DFT results

With r2SCAN+rVV10, we obtain for the etch step F2(g) → F (on a further Si) + F (on its neighbour Si and the site's own Si), with the surface's Si-Si (the named bond) parted (the first reaction of F2 near the Si-Si back bond of (*Si)2(*SiF)SiF) on Si(100)-(2×1) passivated with one F per dimer atom (two per dimer) (lateral cell area of 1.18 nm²) (remark: this method missed its lab check on barriers; another bond may react more easily; no saddle was found) an activation barrier (from the start of the path) of 0.00 eV. With HSE06-D3(BJ)//r2SCAN+rVV10 with a CCSD(T) cluster correction, we obtain for the reaction BCl3 → BCl2* + Cl* (dissociative adsorption) on adsorbate-free α-quartz SiO₂(0001) slab capped by siloxane linkages (periodic cell with a 1.44 nm² cross section) (remark: r2SCAN+rVV10 missed its lab check on barriers; may be largely strain) an activation barrier (from the adsorbed state) of 3.55 eV, a transition-state energy (relative to the separated reactants) of 3.15 eV, a reverse barrier of 0.44 eV and an overall barrier (largest rise from any state to a later one) of 3.55 eV. With r2SCAN+rVV10, we obtain for the etch step (*Ge)(*GeF)(*Si)SiF + HF(g) → (*GeF)(*Si)SiF2 + *GeH (HF breaking the Si-Ge back bond) on (100)-oriented Si₀.₅Ge₀.₅ with a 2×1 surface whose dimer atoms each carry one F (attack on the 2.39 Å bond of Si, initial distances to F, Si, Ge and Ge of 1.59, 2.35, 2.39 and 2.47 Å respectively, 1.22 nm² slab cell) (remark: this method missed its lab check on barriers; one random arrangement of the alloy) an activation barrier (from the adsorbed state) of 1.54 eV, a transition-state energy (relative to the separated reactants) of 0.97 eV and a reverse barrier of 1.64 eV. Calculations on the reaction N-H* + SiH3(NMe2) → N-SiH3* + HNMe2 (first ligand exchange) on β-Si₃N₄(0001) with NH₂ at 6.0 × 10¹⁴ cm⁻² and NH at 6.0 × 10¹⁴ cm⁻² (periodic cell with a 1.50 nm² cross section) with r2SCAN+rVV10 (remark: this method missed its lab check on barriers) yield an activation barrier (from the adsorbed state) of 1.13 eV, a transition-state energy (relative to the separated reactants) of 0.74 eV, a reverse barrier (from the adsorbed products) of 1.35 eV and an overall barrier (largest rise from any state to a later one, desorption included) of 1.13 eV.